Simulation summary

aluminum molybdenum rhenium oxide (AlMoReO8) (space group P3m1, no. 156) by LDA -> net magnetization 0.0 μ_B/atom
Cs2PbB6O12 (space group P-3, no. 147) by r2SCAN+rVV10 -> net magnetization 0.0 μ_B/atom
titanium germanide (Ti5Ge3) (space group P63/mcm, no. 193) by r²SCAN -> net magnetization 0.0 μ_B/atom
LiBaBi (space group P63/mmc) by HSE06+D3 -> net magnetization 0.0 μ_B/atom
barium bismuth scandium oxide (Ba2BiScO5) (space group Ima2, no. 46) by r²SCAN -> net magnetization 0.0 μ_B/atom
HgZnSeS (space group P3m1, no. 156) by r2SCAN+rVV10 -> net magnetization 0.0 μ_B/atom
platinum silicide (Pt2Si) (space group Pnma, no. 62) by r²SCAN -> net magnetization 0.0 μ_B/atom
Co2TaIn intermetallic (space group Fm-3m, no. 225) by r²SCAN -> net magnetization 0.5 μ_B/atom